Simulation summary

Compound & Space group & System & Method & Remark & Result \\
\hline
amorphous phase of In-Ga-Zn-O with 2:3:1 cation stoichiometry & - & O atom (neighbours Ga at 1.91 Å (which has 4 O), In at 2.10 Å (5 O), In at 2.17 Å (6 O), Zn at 2.19 Å (5 O); 2.64 Å from the defect) at an O vacancy holding one H (charge -1; as H on metal; the missing O was bonded to 1 In, 2 Ga and 1 Zn; nearest metals Ga at 1.6 Å, Ga at 1.8 Å, Zn at 2.5 Å, In at 2.8 Å and Ga at 3.3 Å) & r2SCAN ΔSCF & not checked against measurements; a learned potential made the glass; metals trap two of the electrons, and in HSE06 such forms are almost never as stable as charge +1; without the cell's charged background, about 0.2 eV higher per unit of positive charge & O 1s BE shift vs. mean O BE of the defect-free film -0.91 eV \\
diamond-cubic Ge & Fd-3m & interstitial Mn atom, at the measured lattice, charge +1, spin 2, about C3v symmetry, nucleus: Mn with 10 Ge at 2.46 to 2.89 Å, part of the defect and with the most spin & DD-PBE0 on HSE06 geometries & - & N↑ − N↓ in the atom's Voronoi cell 3.680 electrons \\
S diffusion in bulk Cu & - & - & rev-vdW-DF2 & the same calculation in r2SCAN missed its lab check & substitutional sulfur energy relative to the most stable sulfur state there 0.00 eV; E(S_Cu + V_Cu pair) − E(most stable S state there) 0.75 eV \\
gas-phase dissociative electron attachment e⁻ + CrO2(OH)(OiPr) → CrO(OH)(OiPr) + O⁻ & - & - & PBE0-D3(BJ)//ωB97X-D3(BJ) & not checked against measurements; the double hybrid and the other functionals disagree & thermochemical threshold at 0 K 2.74 eV \\
a (001) superlattice of anatase TiO2 and SnO2 & - & 2 and 1 cation planes in turn, stress-free & r2SCAN+rVV10 & not checked against measurements & energy relative to 0.667 anatase TiO2 + 0.333 rutile SnO2 184.5 meV per formula unit \\
reaction Ru(CH2CHCHCH2)(PhEt)* → Ru(CH2CHCHCH)(PhEt)* + H* on Ru(0001) precovered with 5.0 O per nm² & - & 1.59 nm² cell, PhEt: ethylbenzene & optB88-vdW//rev-vdW-DF2 & the same calculation in rev-vdW-DF2 missed its lab check on clean surfaces' barriers; a pose with a barely broken bond is lower; an adsorbed state may be short-lived & activation barrier relative to the adsorbed reactant 0.72 eV \\
amorphous In-Ga oxide (In:Ga = 1:1) & - & O atom (bonded to 2 In and 1 Ga; to 1 In and 2 Ga without the defect; 1.81 Å from the defect) at an O vacancy with one H 3.7 Å away (charge -1; as H on metal; the missing O was bonded to 1 In and 2 Ga; the metals nearest to the vacant site are In at 1.5 Å, In at 2.0 Å, In at 2.4 Å, In at 3.3 Å and Ga at 3.3 Å) & DFT (r2SCAN) & not checked against measurements; a learned potential made the glass; it may ionize in a larger cell; metals trap two of the electrons, and in HSE06 such forms are almost never as stable as charge +1; without the cell's charged background, about 0.2 eV higher per unit of positive charge; with the core hole its sign may differ & initial-state ΔBE(O 1s) vs. the O mean in the defect-free film -0.19 eV; ΔE_B(O 1s, initial state) with respect to the same site in the defect-free cell -0.39 eV \\
B_C defect near the polar-face SiO2/4H-SiC interface & - & 3.8 Å into the 4H-SiC from its (0001) silicon-face interface with SiO2 (interface 1) & DFT (r2SCAN) & one site in one model; shallow levels aren't counted & equilibrium charge state for E_F = E_VBM of 4H-SiC 0.00 e; thermodynamically stable charge state with the Fermi level at the 4H-SiC CBM -1 e \\
HfO2 (polar orthorhombic, No. 29) doped with Y and Ta on 6.25% and 6.25% of the cation sites respectively & - & in-plane cell vectors of the polar phase's (001) plane scaled by +2% biaxial strain, own orientation of lowest energy, one special quasi-random Hf28Y2Ta2O64 cell & r2SCAN+rVV10 & not checked against measurements & shortest pseudocubic lattice parameter 4.972 Å; intermediate edge length of the pseudocubic cell 5.131 Å; longest cell edge in the pseudocubic setting 5.343 Å \\
otherwise H-saturated Si(110) surface & - & band of the bend of SiH bonded to three Si (4 modes per cell) at the reacting site after the step SiH3CH3(g) → SiH3* + CH3* (at two bonded surface atoms (bare Si and bare Si)), lateral cell size 1.3 nm² & r2SCAN+rVV10 & not checked against measurements; the product may have lower forms & integrated IR absorption intensity per cell, polarised along the surface normal 2.9 km/mol \\
4H-SiC & P63mc & As on Si's site next to Be on Si's site, 4H polytype, charge 0, spin 1/2, on the hexagonal site of Si and the quasi-cubic site of Si, about C1 symmetry, nucleus: Si with 4 C at 1.86 to 1.90 Å, 1.86 Å from the atom with the most spin, the highest in isotropic coupling's size of 3 such & hybrid DFT (HSE06) & - & N↑ − N↓ in the atom's Voronoi cell 0.006 electrons; spin-up minus spin-down s occupation in the atom's PAW sphere -0.003 electrons; site-projected net spin of p character (PAW sphere) -0.005 electrons; d contribution to the site's PAW-sphere spin magnetisation 0.010 electrons \\
m-HfO2(-111) (bare, then O exchanged for 2 Br, 3.1/nm²) & - & recoil ejection of HfBr from the surface, single trajectory, E_recoil = 27.44 eV, HfBr with its bridging ligands kicked collectively along the outward normal, 4 Hf–O + 1 Hf–Br + 1 Br–Hf bonds to the surface, Hf depth 2.50 Å below the top atom, cell area 1.31 nm², 0 K, leaving fragment = kicked atoms + ligands still attached − any lost & r2SCAN molecular dynamics & - & spin moment integrated in the departing fragment's atomic spheres at 13.03 fs 0.00 μB; spin moment integrated in the departing fragment's atomic spheres at 23.35 fs 0.00 μB; spin moment integrated in the departing fragment's atomic spheres at 36.22 fs 0.00 μB; spin moment integrated in the departing fragment's atomic spheres at 49.63 fs 0.00 μB; spin moment integrated in the departing fragment's atomic spheres at 65.52 fs 0.00 μB; spin moment integrated in the departing fragment's atomic spheres at 81.68 fs 0.00 μB \\
amorphous In-Ga-Zn oxide (In:Ga:Zn = 1:3:6) & - & Zn atom (bonded to 4 O; to 5 O without the defect; 2.59 Å from the defect) at an O vacancy holding one H (charge -1; as H on metal; the missing O was bonded to 1 Ga and 3 Zn; nearest metals Ga at 1.8 Å, Zn at 2.0 Å, Zn at 2.0 Å, Zn at 2.6 Å and In at 3.3 Å) & DFT (r2SCAN) & not checked against measurements; a learned potential made the glass; it may ionize in a larger cell; metals trap two of the electrons, and in HSE06 such forms are almost never as stable as charge +1; without the cell's charged background, about 0.2 eV higher per unit of positive charge; with the core hole its sign may differ & initial-state ΔBE(Zn 1s) vs. the Zn mean in the defect-free film 0.02 eV; ΔE_B(Zn 1s, initial state) with respect to the same site in the defect-free cell 0.13 eV \\
orthorhombic perovskite O3PbZr & Pbam & Br atom occupying an O lattice site, 4f position with 2 nearest-neighbour Zr atoms (mean distance 2.05 Å), μ set by the pure elements & r2SCAN with HSE06 band edges & a lower state may be missing; not converged with the cell's size; not checked against measurements & formation energy for E_F in the middle of the band gap 3.32 eV; most stable charge state with the Fermi level at midgap 1 e \\
one Pt atom adsorbed on a freestanding 1H-MoS2 monolayer bearing one upper-surface V_S, at 4% biaxial tension & - & adsorbed state reached from the upper face, periodic substrate layer of 80 atoms & r2SCAN+rVV10 & - & HOMO energy relative to the vacuum level on the atom's side -5.76 eV; absolute LUMO level on the vacuum scale, atom side -4.95 eV \\
periclase (MgO) & - & Na–Na complex (Na_Mg–Na_Mg), minimum-energy configuration at every charge state & HSEsol & the supercell may bias an open shell's anisotropy; not checked against measurements & algebraically smallest eigenvalue of P_ij, the elastic dipole tensor, in the 0 charge state (positive if the crystal expands) 6.0 eV; middle principal value of the elastic dipole tensor P_ij at q = 0 (positive = expands the crystal) 13.2 eV; largest principal value of the elastic dipole tensor in charge state 0 (positive for lattice expansion) 16.4 eV \\